{"formula": "initially clean Mo(100) with 5.1 Cl atoms added per nm²", "case": "recoil ejection of MoCl from the surface, kick along the outward normal to the group MoCl as a whole with ligands that it shared with its neighbours, which has 9 Mo-Mo and 1 Cl-Mo bonds to the surface and whose Mo lies 2.12 Å below the highest atom, 0.79 nm² cell at 0 K", "xc": "r2SCAN molecular dynamics", "remark": "this method missed its lab check on differences between elements' cohesive energies; the threshold for a recoil of one of its atoms alone could be quite different", "critical recoil energy [eV]": 7.97, "ratio of threshold recoil energy to frozen-atom removal energy": 1.06}
{"formula": "initially bare Ru(0001), then modified (added O: 7.9 per nm²)", "case": "recoil ejection of Ru from the surface, kick along the outward normal to the Ru atom, which has 9 Ru-Ru and 2 Ru-O bonds to the surface and lies 1.16 Å below the highest atom, 0.76 nm² cell at 0 K", "xc": "r2SCAN molecular dynamics", "remark": "this method missed its lab check on differences between elements' cohesive energies; it probably has to squeeze past another atom", "critical recoil energy [eV]": 10.9, "ratio of threshold recoil energy to frozen-atom removal energy": 1.22}
{"formula": "AlN(10-10), with one NH2 on each top Al and one H on each top N", "case": "recoil ejection of NH2 from the surface, kick along the outward normal to the group NH2 as a whole, which has 1 N-Al bond to the surface and whose N lies 0.77 Å below the highest atom, 0.93 nm² cell at 0 K", "xc": "r2SCAN molecular dynamics", "remark": "not checked against measurements; the threshold for a recoil of one of its atoms alone could be quite different", "critical recoil energy [eV]": 5.24, "ratio of threshold recoil energy to frozen-atom removal energy": 1.12}
{"formula": "initially clean Cu(110) with 8.4 Br atoms added per nm²", "case": "recoil ejection of Br from the surface, kick along the outward normal to the Br atom, which has 5 Br-Cu bonds to the surface and lies 0.16 Å below the highest atom, 0.72 nm² cell at 0 K", "xc": "r2SCAN molecular dynamics", "remark": "this method missed its lab check on differences between elements' cohesive energies; the fragment may still share charge with the slab where its flight was stopped; may be off, as the trajectory didn't conserve energy well", "critical recoil energy [eV]": 3.14, "ratio of threshold recoil energy to frozen-atom removal energy": 1.12}
{"formula": "slab of Si0.5Ge0.5(100)-(2×1) with one Cl at each end of every surface dimer", "case": "recoil ejection of SiCl from the surface, kick 25° from the outward normal at a random open azimuth to the group SiCl as a whole, which has 3 Si-Ge bonds to the surface and whose Si lies 2.03 Å below the highest atom, 1.22 nm² cell at 0 K", "xc": "r2SCAN molecular dynamics", "remark": "not checked against measurements; may be off, as the trajectory didn't conserve energy well; the threshold for a recoil of one of its atoms alone could be quite different", "critical recoil energy [eV]": 7.65, "ratio of threshold recoil energy to frozen-atom removal energy": 1.36}